Simulation summary

Q: What does HSE06 give for calcium silver iron fluoride (CaAgFeF6) [P42nm, No. 102]?
A: The computed E_gap is 3.45 eV.

Q: What does r²SCAN give for strontium platinum antimonide (SrPt2Sb2) [P4/nmm, No. 129]?
A: The computed E_gap is 0.00 eV.
When SrPt2Sb2 (phase not stated) is measured, the band gap is 0 eV (a metal, no gap).

Q: What does HSE06 give for potassium lead neptunium chloride (K2PbNpCl8) [P2/m, No. 10]?
A: The computed E_gap is 2.05 eV.

Q: What does r²SCAN give for intermetallic Ni8Ga2Al [Immm, No. 71]?
A: The computed E_gap is 0.00 eV.

Q: What does r²SCAN+rVV10 give for lithium yttrium neptunium telluride (Li3Y3NpTe8) [R-3m, No. 166]?
A: The computed E_gap is 0.89 eV.

Q: What does HSE06 give for calcium gadolinium aluminum oxide (CaGdAlO4) [I4mm, No. 107]?
A: The computed E_gap is 4.98 eV.
Experiment gives CaGdAlO4 (I4/mmm) a band gap of 4.5 eV (single crystal).

Q: What does HSE06 give for RbMo3Te3 [P63/m]?
A: The computed E_gap is 0.00 eV.

Q: What does r²SCAN give for MgB2H6 [P1]?
A: The computed E_gap is 6.07 eV.